PBE0-D3(BJ)/SMD//B3LYP-D4 with 12 explicit outer waters gives the aqueous complexation of [Hf(OH)4(H2O)2] by C3H4O4 to produce [Hf(C3H2O4)(OH)2(H2O)4] (ligand, in any protonation state: malonate) (remark: not checked against measurements, and ωB97M-V/SMD's mean absolute error on binding constants is 1.8 log units) a common logarithm of the reaction equilibrium constant at 25 °C of 5.7.

DFT-HSE06 gives interstitial titanium in beta-Si3N4 (with the pure elements as reservoirs) (remark: a lower state may be missing; a hybrid suits this metal reservoir poorly; not checked against measurements) an E_f(q = -4, E_F = E_VBM) of 26.80 eV.

PBEsol on r2SCAN+rVV10 geometries predicts that anatase TiO2 with 1 Gd for Ti and 1 Ta for Ti in 8 formula units (lowest arrangement found, stress-free, space group P1, the ideal anatase cell's axes a ≤ b) (remark: not checked against measurements) has an average BEC of Ta along a of 8.83 e, an average Born effective charge of Ta along the b axis of 7.16 e, an avg. Ta Born effective charge (BEC, cc component) of 7.07 e, an average BEC of O along a of -3.13 e, an average Born effective charge of O along the b axis of -3.02 e and an avg. O Born effective charge (BEC, cc component) of -2.67 e.

r2SCAN+rVV10 predicts that AlN in the flat-layer P6_3/mmc-type hexagonal structure (planarity imposed), 16.7% of cation sites occupied by B (clamped to the wurtzite phase's (0001) plane at 0% biaxial strain, one quasi-random Al40B8N48 cell) (remark: not checked against measurements) has a relative energy with respect to the wurtzite film of 364.3 meV per formula unit.

RPBE on r2SCAN geometries predicts that interstitial nickel in Ta2N (P-31m, #162) (remark: not checked against measurements) has a heat of solution of Ni from bulk nickel of 3.27 eV.

scalar-relativistic r2SCAN gives an isolated neutral Al–As atom pair (lowest electronic state found, the interaction energy over the bare nuclei's repulsion) (remark: not checked against measurements) an interatomic screening function at 1.1 Å separation of 0.00808, an interatomic screening function at 1.2 Å separation of 0.00590, an interatomic screening function at 1.3 Å separation of 0.00423, an interatomic screening function at 1.4 Å separation of 0.00292, an interatomic screening function at 1.5 Å separation of 0.00189 and an interatomic screening function at 1.6 Å separation of 0.00110.

PBE0-D3(BJ) gives the gas-phase reaction Ni(EtCp)2 + NH3 → Ni(EtCp)(NH2) + EtCpH (remark: not checked against measurements) a ΔH_rxn at 298 K of 119.4 kJ/mol and a ΔS_rxn at 298 K and 1 bar of 52 J/(mol K).

LAK gives CaNi2P2 (I4/mmm) (remark: not checked against measurements) a total Fermi surface area, summed over both spins of 24.9 Å⁻², a ⟨v_F⟩ of 5.42 ×10⁵ m/s and a Fermi-level DOS per atom of 0.410 states/(eV atom).

PBE0-D3(BJ)//ωB97X-D3(BJ) gives the gas-phase reaction MoO2Br2 + Si(NH2)(OSiH3)3 → MoO2(NH2)Br + SiBr(OSiH3)3 (second reactant: a molecular model of an amino group on oxide; surface modeled: silicon oxynitride) (remark: not checked against measurements; another of the model's groups binds in the highest saddle, which may lie too low) a ΔH‡(298 K) relative to separated reactants on the singlet surface of 18.1 kJ/mol.

LAK on r2SCAN geometries gives an O atom (bonded to 1 In, 1 Ga and 1 Zn; 2.87 Å from the defect) at an O vacancy holding one H (charge -1; as H on metal; the missing O was bonded to 2 In and 1 Ga; nearest metals Ga at 1.7 Å, In at 1.9 Å, Ga at 3.3 Å, Zn at 3.6 Å and In at 3.7 Å) in low-density non-crystalline InGaZnO4 (mass density 4.75 g/cm³) (remark: such values missed their lab check; a learned potential made the glass; it may ionize in a larger cell; metals trap two of the electrons, and in HSE06 such forms are almost never as stable as charge +1) a ¹⁷O quadrupolar coupling constant C_Q of 4.57 MHz.

a mean-field microkinetic model on r2SCAN+rVV10//rev-vdW-DF2 (worse than guessing on published processes) predicts that an AB-type thermal ALD cycle (A = RuCl4, B = SiH3Cl) for RuSi on the Ru/Si termination of CsCl-type RuSi(110) (doses: 10 Pa for 2 s then 100 Pa for 10 s, with 5 s purges) (remark: this model missed its lab check; growth from the precursor alone may be false; some by-products' volatility is assumed; the precursor may be bound too weakly, as this method favours another spin; self-limited growth, off the film's composition; the amount may depend on the film's assumed reach) has a net Ru gain per ALD cycle at a substrate temperature of 300 °C of 10 atoms/nm² and a net Si gain per ALD cycle at a substrate temperature of 300 °C of 15 atoms/nm².

optB88-vdW//rev-vdW-DF2 predicts that decomposition of adsorbed Ir(CH2CHCH2)2(CH2CCH2) to adsorbed Ir(CH2CHCH2)2 and adsorbed CH2CCH2 on the Ir(211) surface (remark: this method puts whole depositions too far uphill) has a reaction energy for separately adsorbed reactants and products of -0.47 eV.

rev-vdW-DF2 predicts that an adlayer of atomic C on Si-terminated C54-TiSi2(111) (1.36 nm² cell) (remark: not checked against measurements; lies above a mixture of thinner and denser layers in rev-vdW-DF2) has an E_form per adsorbate (mean, 2.2 nm⁻², reference states CH4(g), H2(g)) of 1.58 eV.

r2SCAN+rVV10 gives the Au(111)/wz-Al0.67Sc0.33N(0001)/Au(111) heterostructure under short-circuit conditions (8 cation planes thick, ordered alloy with zigzag chains of the rarer cation, fcc Au strained to fit the film, abrupt single-domain model) (remark: not checked against measurements) an avg. out-of-plane polar cation–anion offset (bulk) of 0.50 Å.

CCSD(T)//ωB97X-D3(BJ) gives the gas-phase reaction e + CHF2Cl → CHF2 + Cl⁺ + 2e a thermodynamic threshold (T = 0 K) of 16.54 eV.

PBE0-D3(BJ)/SMD//B3LYP-D4 predicts that the cleavage of the In–N bond by HCl in water for the InCl2(H2O)-NH2 cluster model of InN (3 further explicit waters, etchant at 1 mol/L, its parts already together, a path on which the metal first binds the new group) (remark: this method missed its lab check; the change with temperature is unreliable; the metal has fewer neighbors than in many solids, so may react far more easily than its film; the metal may hold too few waters; ωB97M-V's barriers on metals are below measured ones) has a common logarithm of the transition-state theory (TST) rate per bond per second with 1 molar pre-associated etchant at 80 °C of 5.8.

HISS predicts that ordinary Ga–O bond in the vicinity of the interface of amorphous Al2O3 on amorphous InGa3Zn2O8 (1.3 Å into the amorphous Al2O3 from interface 1, total charge 0, reaction: among the atoms of Ga-O + H2, a step that breaks H-H and forms O-H and Al-H) (remark: one path at one site in one model; not checked against measurements) has a total-energy change from initial to final state of 0.98 eV.

one-shot HSE06 on r2SCAN+rVV10 orbitals and geometries predicts that a free-standing (001) film of 2 cation layers cut from monoclinic (P21/c) ZrO2 (with 2 H2O taken up on each face per 27 Å² cell) (remark: not checked against measurements; sensitive to the arrangement of H; the k-mesh can miss a band edge) has an ionisation energy (mean of both faces) of 7.30 eV, an electron affinity referenced to the mean vacuum level of the two surfaces of 1.65 eV and a computed E_g (counting any surface states) of 5.64 eV.

optB88-vdW//rev-vdW-DF2 predicts that CHNH2 on Ru(10-15) (remark: the same calculation in rev-vdW-DF2 missed its lab check) has an energy of formation from CH4(g), NH3(g) and H2(g) of 0.37 eV.

r2SCAN+rVV10 predicts that adsorbed TMA on the clean GaN (10-10) facet (coverage 1.01 per nm², reacted: split into AlCH3 (on Ga and N) and 2 × CH3 (on Ga), 2 Al-C bonds opened) (remark: not checked against measurements; counts from the monomer, though the vapour can be largely dimers; other products may be lower) has a reactive adsorption energy from the gas (negative if exothermic) of -3.42 eV.

scalar-relativistic LDA gives an isolated neutral Mg–Fe atom pair (lowest electronic state found, classical scattering by the repulsive part of the potential, by centre-of-mass energy) (remark: not checked against measurements) a transport cross section at 100 eV of 2.79 Å², a transport cross section at 300 eV of 1.61 Å², a transport cross section at 1000 eV of 0.746 Å² and a transport cross section at 3000 eV of 0.344 Å².

DFT-r2SCAN predicts that silicon-site boron complexed with a germanium monovacancy in zinc-blende Si0.5Ge0.5 (F-43m, #216) (an ordered alloy, net spin 0 μB at charge -1 and 1 μB at charge -2) (remark: the same atoms are lower as another defect; the spin is unsure; the pair isn't bound at some charges; one charge would lose its carrier to a band) has a mass-weighted atomic displacement between the relaxed -1 and -2 charge states of 4.75 amu^½ Å and a max. atomic displacement, -1/-2 of 0.44 Å.

HSE06 on r2SCAN geometries gives the Fd-3m silicon host with tellurium impurities at 3.12% occupancy of the Si site (1.5×10²¹ cm⁻³) (periodic array of neutral dopants, at the undoped r2SCAN lattice, no spin-orbit coupling) (remark: not checked against measurements) a host-core-aligned shift of the valence band maximum (VBM) with doping of -0.172 eV, an unfolded spectral weight of the valence band maximum of 96 %, a proportion of the VBM wavefunction residing on Te of 5.6 %, a CBM shift upon doping, with host-core alignment of -0.396 eV, a spectral weight retained by the conduction band edge of 72 % and a tellurium character of the conduction band edge of 14 %.

harmonic transition-state theory on r2SCAN+rVV10//rev-vdW-DF2 gives the surface reaction RuCl(CO)3(ads) + AlH3Cl(ads) → RuHCl(CO)3(ads) + AlH2Cl(ads) on Al-terminated RuAl(100) (remark: the same calculation in rev-vdW-DF2 missed its lab check on barriers; only an estimate, as no saddle converged) a log10 of the forward rate coefficient in s⁻¹ per surface site at 200 °C, for unit coverages of the reactants of 1.9, a log10 of the forward rate coefficient in s⁻¹ per surface site at 300 °C, for unit coverages of the reactants of 4.2, a log10 of the forward rate coefficient in s⁻¹ per surface site at 400 °C, for unit coverages of the reactants of 5.9 and a log10(k_rev/s⁻¹) at 300 °C, per site at unit coverages of 9.1.